When a (10-10)-oriented surface of BaCa6 (space group #148) (14.2 Å film) is calculated with r2SCAN, the E_vac − E_F is 2.70 eV. We ran WC on a (100)-oriented surface of V5Au (space group #65) (6.5 Å film) and found that its E_vac − E_F is 4.51 eV. We ran HSE06 on a (100)-oriented surface of Mg5Sc3 (space group #139) (12.6 Å film) and found that its E_vac − E_F is 3.75 eV. We ran r2SCAN+D3(BJ)-ATM on a (101)-oriented surface of Y3ScAg2 (space group #123) (10.2 Å film) and found that its E_vac − E_F is 3.44 eV.